{"compound": "Σ57 (227)[1-10] symmetric tilt grain boundary in bcc W", "method": "DFT (r2SCAN)", "minimum W–W separation [Å]": 2.52}